{"formula": "ScU3Cu8Si8", "sg": "I4mm, tetragonal", "xc": "DFT-LDA", "total magnetic moment per atom [μB/atom]": 0.30}